DFT results

Calculations on C2H6Cl4STe (P21/c) with r²SCAN+rVV10 yield a conduction-band effective mass of 1.00 m0.
Calculations on trigonal IrFe₂Sr₃O₉ (No. 164) with r²SCAN+U yield a conduction-band effective mass of 1.50 m0.